Simulation summary

Compound; Case; Method; Remark; Result
Cu(111) (clean surface); "surface Cu atom (bonded to 9 Cu, and to 2 C of the adsorbate; 0.2 Å above the adsorbate-free surface's top heavy atom) beside the adsorbed product of the step C5H5* → C5H4* + H* (earlier: Cp is adsorbed alone), coverage = 1.14/nm2"; RPBE ΔSCF on r²SCAN+rVV10 geometries; "its lab check passed, but had no case like this; the product may have lower forms"; "BE(Cu 2p3/2) relative to the Fermi edge with single-line experimental calibration 932.57 eV; Cu 2p3/2 CLS relative to the substrate component -0.24 eV"
bare Cu₂O(111) surface; "surface Cu atom (bonded to 2 O, and to Cl of the adsorbate; 0.5 Å below the adsorbate-free surface's top heavy atom) beside reacted Si2Cl6 (split into Cl4Si2 (on Cu and O) and 2 × Cl (on Cu)), coverage = 0.81/nm2"; PBEsol ΔSCF on r²SCAN+rVV10 geometries; "its lab check passed, but had no case like this; another termination may be more stable; the surface is metastable, as it has a lower form; its calibration, in a metal, may not carry over; other products may be lower; less sure, as electrons probably drifted into a level that the hole pulls down; less sure for a transition metal in a compound"; Cu 2p3/2 binding energy (referenced to the vacuum level of the adsorbate-free surface, calibrated to one measured line) 936.97 eV